First-principles data

A neutral In self-interstitial in rhombohedral In3 S2 Se2 in No. 160 (28-atom cell) was studied in DFT (r2SCAN), where its largest shift of a host atom equals 2.151 Å. A neutral Li interstitial defect in tetragonal C2 Si1 Ti1 in No. 115 (32-atom cell) was studied in DFT (r2SCAN), where its largest shift of a host atom equals 0.100 Å. Within DFT (r2SCAN), a neutral H interstitial defect in tetragonal Ag1 La1 Pd1 Sn2 in No. 129 (30-atom cell) is found to have a largest shift of a host atom of 0.188 Å. Within DFT (r2SCAN), a neutral Bi-on-Sr antisite defect in tetragonal Au3 Bi1 Sr4 in No. 139 (32-atom cell) is found to have a largest shift of a host atom of 0.430 Å. Within DFT (r2SCAN), a neutral Fe self-interstitial in triclinic Fe9 O10 in No. 2 (38-atom cell) (remark: not the ground state; doubtful: the result may have an error that comes from the set-up or the analysis) is found to have a largest shift of a host atom of 2.683 Å. Within DFT (r2SCAN), a neutral P interstitial in InGa3Al2P6 in C2 (36-atom cell) is found to have a largest shift of a host atom of 1.113 Å. A neutral C interstitial defect in orthorhombic Ge1 Zr1 in No. 63 (24-atom cell) was studied in DFT (r2SCAN), where its largest shift of a host atom equals 0.150 Å. Within DFT (PBEsol), a neutral Sb self-interstitial in tetragonal Sb2 U1 in No. 129 (24-atom cell) (remark: doubtful: the cell, or its vacuum, may be too small for this result) is found to have a largest shift of a host atom of 1.421 Å. A neutral H interstitial defect in tetragonal Ag8 Ni1 in No. 139 (27-atom cell) was studied in DFT (r2SCAN), where its largest shift of a host atom equals 0.051 Å. Within DFT (r2SCAN), a neutral Au interstitial in LaAu4Ga3 in P4/mmm (32-atom cell) is found to have a largest shift of a host atom of 0.107 Å. A neutral Ti interstitial in spinel CdIn2O4 in Fd-3m (28-atom cell) was studied in DFT (PBEsol), where its largest shift of a host atom equals 3.031 Å. Within DFT (r2SCAN), a neutral Li interstitial defect in rhombohedral ordered Cd0.5Zn1.5SnO4 in No. 166 (28-atom cell) is found to have a largest shift of a host atom of 0.424 Å. A neutral O self-interstitial in monoclinic Cl1 Cs1 H1 O1 Rb1 in No. 8 (30-atom cell) was studied in DFT (r2SCAN), where its largest shift of a host atom equals 1.224 Å. A neutral F interstitial defect in trigonal S7 Se1 Sn1 W3 in No. 156 (36-atom cell) was studied in r²SCAN+rVV10, where its largest shift of a host atom equals 0.138 Å. A neutral H interstitial defect in hexagonal La1 Ni6 Si4 in No. 187 (33-atom cell) was studied in DFT (r2SCAN), where its largest shift of a host atom equals 0.069 Å. A neutral Zr self-interstitial in orthorhombic Rh3 Ti1 Zr2 in No. 71 (36-atom cell) was studied in DFT (r2SCAN), where its largest shift of a host atom equals 1.276 Å. A neutral missing F atom in kononovite (NaMgSO4F) (32-atom cell) was studied in DFT (r2SCAN), where its largest shift of a host atom equals 0.084 Å. Within hybrid DFT (HSE06), a neutral F interstitial defect in rhombohedral Br1 Cl1 Fr1 I1 in No. 160 (32-atom cell) is found to have a largest shift of a host atom of 0.379 Å. A neutral Sc interstitial in Sc5Sb4Se in Immm (30-atom cell) was studied in DFT (r2SCAN), where its largest shift of a host atom equals 0.678 Å. A neutral Mo vacancy (next to 10 Mo and 4 Ta) in Ta2Mo5 in R-3m (28-atom cell) was studied in DFT (r2SCAN), where its largest shift of a host atom equals 0.067 Å. Within DFT (r2SCAN), a neutral H interstitial defect in rhombohedral F6 Pd1 Sr1 in No. 148 (32-atom cell) is found to have a largest shift of a host atom of 0.647 Å. A neutral Mg self-interstitial in rhombohedral Bi1 Mg2 O6 Rh1 in No. 146 (40-atom cell) was studied in DFT (r2SCAN), where its largest shift of a host atom equals 0.413 Å. Within DFT (r2SCAN), a neutral H interstitial defect in trigonal ordered Ga0.5Al0.5P in No. 156 (36-atom cell) is found to have a largest shift of a host atom of 0.468 Å. Within DFT (r2SCAN), a neutral Li interstitial in Cd3Zn2S3Se2 in Imm2 (30-atom cell) is found to have a largest shift of a host atom of 0.173 Å.